Calculated properties

## K1 N2 V1 (#122)
r2SCAN results
crystallographic density Dx: 3.09 g/cm^3
E_hull (compound itself excluded from the hull): -193 meV per atom
cohesive energy (E_coh): 4.71 eV atom⁻¹

## Co1 K1 O2 (#122)
r2SCAN results
crystallographic density Dx: 3.70 g/cm^3
E_hull (compound itself excluded from the hull): 5 meV per atom
cohesive energy (E_coh): 4.27 eV atom⁻¹
measured: Co1 K1 O2 (tetragonal, P4/nmm): density 3.65 g/cm³ (powder, directly measured, not X-ray density)

## LiAlSiI3Br5 (P213)
r2SCAN results
crystallographic density Dx: 3.41 g/cm^3
E_hull (compound itself excluded from the hull): 35 meV per atom
cohesive energy (E_coh): 2.86 eV atom⁻¹

## F6 Li3 Lu1 (#36)
r2SCAN results
crystallographic density Dx: 4.73 g/cm^3
E_hull (compound itself excluded from the hull): 105 meV per atom
cohesive energy (E_coh): 5.00 eV atom⁻¹

## Ga1 Mn1 Y1 (#189)
r2SCAN results
crystallographic density Dx: 5.74 g/cm^3
E_hull (compound itself excluded from the hull): -9 meV per atom
cohesive energy (E_coh): 3.91 eV atom⁻¹
total DOS at the Fermi energy: 0.42 per eV per atom

## CoGaV3Se8 (R3m)
r2SCAN results
crystallographic density Dx: 5.65 g/cm^3
E_hull (compound itself excluded from the hull): 1 meV per atom
cohesive energy (E_coh): 4.01 eV atom⁻¹

## P1 Pd1 U1 (#194)
PBE results
crystallographic density Dx: 10.90 g/cm^3
E_hull (compound itself excluded from the hull): 74 meV per atom
cohesive energy (E_coh): 5.20 eV atom⁻¹
total DOS at the Fermi energy: 1.58 per eV per atom

## Ca1 I6 Th2 (#164)
r2SCAN+rVV10 results
crystallographic density Dx: 6.19 g/cm^3
E_hull (compound itself excluded from the hull): 30 meV per atom
cohesive energy (E_coh): 4.00 eV atom⁻¹

## In1 Li1 Mg2 Te4 (#7)
r2SCAN+rVV10 results
crystallographic density Dx: 4.27 g/cm^3
E_hull (compound itself excluded from the hull): 6 meV per atom
cohesive energy (E_coh): 3.12 eV atom⁻¹

## Li2 Mg1 Mn3 O8 (#166)
r2SCAN+U results
crystallographic density Dx: 4.00 g/cm^3

## V3(P2O7)F2 (P-3m1)
r2SCAN+U results
crystallographic density Dx: 3.23 g/cm^3
E_hull (compound itself excluded from the hull): 85 meV per atom

## Ba1 Ir1 Sm1 (#129)
r2SCAN results
crystallographic density Dx: 8.74 g/cm^3
E_hull (compound itself excluded from the hull): 47 meV per atom
total DOS at the Fermi energy: 0.56 per eV per atom

## Cu2 Li1 Ni1 S4 (#121)
r2SCAN results
crystallographic density Dx: 3.75 g/cm^3
E_hull (compound itself excluded from the hull): 122 meV per atom
cohesive energy (E_coh): 3.69 eV atom⁻¹
total DOS at the Fermi energy: 0.54 per eV per atom

## changchengite (BiIrS)
vdW-DF3-opt2 results
crystallographic density Dx: 12.15 g/cm^3
E_hull (compound itself excluded from the hull): -20 meV per atom
measured: density 12.41 g/cm³ (pyrite type, 298 K, ordered, X-ray density)

## TaRuAs (F-43m)
PBE results
crystallographic density Dx: 11.14 g/cm^3
E_hull (compound itself excluded from the hull): -27 meV per atom
cohesive energy (E_coh): 6.37 eV atom⁻¹

## Ga1 V1 (#123), ISPIN = 1
r2SCAN results
crystallographic density Dx: 7.30 g/cm^3
cohesive energy (E_coh): 4.01 eV atom⁻¹
total DOS at the Fermi energy: 0.69 per eV per atom

## 27R-silicon carbide (#160)
PBE results
crystallographic density Dx: 3.17 g/cm^3
E_hull (compound itself excluded from the hull): 3 meV per atom
cohesive energy (E_coh): 6.41 eV atom⁻¹
measured: density 3.21 g/cm³ (27R); SiC (phase not stated): cohesive energy 283 kcal/mol (heat of vaporization)

## C2 Fe1 Sm1 (#38)
r2SCAN results
crystallographic density Dx: 7.30 g/cm^3
E_hull (compound itself excluded from the hull): 5 meV per atom
total DOS at the Fermi energy: 0.02 per eV per atom

## Ge2 Mg1 Tb2 (#127)
PBE results
crystallographic density Dx: 7.12 g/cm^3
E_hull (compound itself excluded from the hull): -26 meV per atom
total DOS at the Fermi energy: 0.32 per eV per atom

## Zn(NO3)2·2H2O (#14)
r2SCAN+rVV10 results
crystallographic density Dx: 2.70 g/cm^3
cohesive energy (E_coh): 3.73 eV atom⁻¹

## ordered Bi2Te1.25S1.75 (#6)
PBE results
crystallographic density Dx: 6.65 g/cm^3
E_hull (compound itself excluded from the hull): 53 meV per atom
cohesive energy (E_coh): 2.95 eV atom⁻¹

## Li2 Mn1 Na1 P2 (#122)
r2SCAN results
crystallographic density Dx: 2.34 g/cm^3
E_hull (compound itself excluded from the hull): 118 meV per atom
cohesive energy (E_coh): 2.98 eV atom⁻¹
total DOS at the Fermi energy: 0.21 per eV per atom

## Pt1 Sb1 Zr1 (#216)
PBE results
crystallographic density Dx: 10.06 g/cm^3
E_hull (compound itself excluded from the hull): 111 meV per atom
cohesive energy (E_coh): 5.55 eV atom⁻¹
total DOS at the Fermi energy: 1.34 per eV per atom

## Fe1 Rh3 (#221)
r2SCAN results
crystallographic density Dx: 11.22 g/cm^3
total DOS at the Fermi energy: 0.894 per eV per atom